At the r²SCAN level, a neutral Zn-on-Cu antisite in CuZnS2 (P-4m2) (32-atom cell) shows a mean radial displacement of the defect's first coordination shell (positive outward) of 0.053 angstrom and a maximum host-atom displacement of 0.054 angstrom. At the GGA-PBEsol level, neutral antisite Sb on the vanadium sublattice (Sb_{V}) in TaSbV₂O₁₀ (P4, No. 75) (simulation box of 28 atoms) shows a mean radial displacement of the defect's first coordination shell (positive outward) of 0.170 angstrom and a maximum host-atom displacement of 0.278 angstrom. According to GGA-PBE, a neutral Cu-site vacancy (V_{Cu}) in C15 MgCu₂ (simulation box of 24 atoms) has a mean radial displacement of the defect's first coordination shell (positive outward) of -0.052 angstrom and a maximum host-atom displacement of 0.054 angstrom. At the PBE+D3(BJ) level, a neutral Sb-site vacancy (V_{Sb}) (site 2 of 3) in BiSb₃Te₆ (Cm, No. 8) (simulation box of 30 atoms) shows a mean radial displacement of the defect's first coordination shell (positive outward) of -0.063 angstrom and a maximum host-atom displacement of 0.149 angstrom. At the PBE+D3(BJ) level, neutral antisite Se on the S sublattice (Se_{S}) (site 4 of 6) in Hf₃ZrS₆Se₂ (Cm, No. 8) (simulation box of 24 atoms) shows a mean radial displacement of the defect's first coordination shell (positive outward) of 0.030 angstrom and a maximum host-atom displacement of 0.043 angstrom. At the GGA-PBE level, neutral antisite Sn on the Si sublattice (Sn_{Si}) in SnSiC₂ (P4̄m2, No. 115) (simulation box of 32 atoms) shows a mean radial displacement of the defect's first coordination shell (positive outward) of 0.228 angstrom and a maximum host-atom displacement of 0.228 angstrom. At the GGA-PBEsol level, a neutral Hf-site vacancy (V_{Hf}) (next to 4 N and 3 O) in Hf₂N₂O (C2/m, No. 12) (simulation box of 30 atoms) shows a mean radial displacement of the defect's first coordination shell (positive outward) of 0.048 angstrom and a maximum host-atom displacement of 1.113 angstrom. According to r²SCAN, a neutral Cd-site vacancy (V_{Cd}) (site 4 of 4) in PbCd₂SeTe₂ (Cm, No. 8) (simulation box of 36 atoms) has a mean radial displacement of the defect's first coordination shell (positive outward) of -0.117 angstrom and a maximum host-atom displacement of 0.246 angstrom. At the r²SCAN level, a neutral Cu vacancy in Mg3CuO4 (Pm-3m) (32-atom cell) shows a mean radial displacement of the defect's first coordination shell (positive outward) of 0.176 angstrom and a maximum host-atom displacement of 0.176 angstrom. According to r²SCAN, a neutral Zr vacancy in HfZrO4 (I-4m2) (30-atom cell) has a mean radial displacement of the defect's first coordination shell (positive outward) of 0.201 angstrom and a maximum host-atom displacement of 0.298 angstrom. At the GGA-PBEsol level, neutral antisite Mo on the W sublattice (Mo_{W}) (site 1 of 3) in W₃MoGeSi₇ (Cm, No. 8) (simulation box of 36 atoms) shows a mean radial displacement of the defect's first coordination shell (positive outward) of -0.003 angstrom and a maximum host-atom displacement of 0.006 angstrom. According to GGA-PBE, a neutral I vacancy in rock-salt RbI (Fm-3m) (32-atom cell) has a mean radial displacement of the defect's first coordination shell (positive outward) of -0.007 angstrom and a maximum host-atom displacement of 0.008 angstrom. At the r²SCAN level, a neutral C-site vacancy (V_{C}) (site 1 of 6) in GeSi₅C₆ (P3m1, No. 156) (simulation box of 48 atoms) shows a mean radial displacement of the defect's first coordination shell (positive outward) of 0.001 angstrom and a maximum host-atom displacement of 0.076 angstrom. At the r²SCAN level, a neutral Pb-site vacancy (V_{Pb}) in scheelite-type PbMoO₄ (simulation box of 24 atoms) shows a mean radial displacement of the defect's first coordination shell (positive outward) of 0.233 angstrom and a maximum host-atom displacement of 0.672 angstrom. According to r²SCAN, a neutral Si-site vacancy (V_{Si}) in TiSi (Cmmm, No. 65) (simulation box of 32 atoms) has a mean radial displacement of the defect's first coordination shell (positive outward) of -0.009 angstrom and a maximum host-atom displacement of 0.054 angstrom. At the GGA-PBEsol level, a neutral Cd-site vacancy (V_{Cd}) (site 6 of 6) in Cd₆S₅Se (P3m1, No. 156) (simulation box of 36 atoms) shows a mean radial displacement of the defect's first coordination shell (positive outward) of -0.276 angstrom and a maximum host-atom displacement of 0.292 angstrom. According to r²SCAN, neutral antisite As on the Sc sublattice (As_{Sc}) (site 2 of 2) in Sc₂AsPO₈ (I4̄m2, No. 119) (simulation box of 36 atoms) has a mean radial displacement of the defect's first coordination shell (positive outward) of 0.034 angstrom and a maximum host-atom displacement of 0.175 angstrom. According to GGA-PBE, a neutral Al-site vacancy (V_{Al}) in La₃Al₂GaO₉ (P3̄m1, No. 164) (simulation box of 45 atoms) has a mean radial displacement of the defect's first coordination shell (positive outward) of 0.134 angstrom and a maximum host-atom displacement of 0.342 angstrom. At the GGA-PBEsol level, a neutral Ga-site vacancy (V_{Ga}) (next to 4 As) in Ga₂AsSb (R3m, No. 160) (simulation box of 32 atoms) shows a mean radial displacement of the defect's first coordination shell (positive outward) of -0.194 angstrom and a maximum host-atom displacement of 0.308 angstrom. According to GGA-PBEsol, neutral antisite Te on the Mo sublattice (Te_{Mo}) in Mo₃TlTe₃ (P6₃/m, No. 176) (simulation box of 28 atoms) has a mean radial displacement of the defect's first coordination shell (positive outward) of 0.151 angstrom and a maximum host-atom displacement of 0.486 angstrom. At the GGA-PBEsol level, neutral antisite As on the Ga sublattice (As_{Ga}) (site 1 of 3) in Ga₅AlAs₆ (R3, No. 146) (simulation box of 24 atoms) shows a mean radial displacement of the defect's first coordination shell (positive outward) of 0.118 angstrom and a maximum host-atom displacement of 0.125 angstrom. At the GGA-PBE level, a neutral Mo vacancy in Ba2CaMoO6 (I4/m) (40-atom cell) shows a mean radial displacement of the defect's first coordination shell (positive outward) of 0.059 angstrom and a maximum host-atom displacement of 0.206 angstrom. According to GGA-PBE, a neutral Ge-on-Ti antisite in ZrTiGe2Si2 (F222) (36-atom cell) has a mean radial displacement of the defect's first coordination shell (positive outward) of 0.134 angstrom and a maximum host-atom displacement of 0.176 angstrom. At the r²SCAN level, a neutral N-site vacancy (V_{N}) (next to 1 Hf and 5 Zr) in HfZr₄N₅ (I4/m, No. 87) (simulation box of 30 atoms) shows a mean radial displacement of the defect's first coordination shell (positive outward) of 0.037 angstrom and a maximum host-atom displacement of 0.056 angstrom.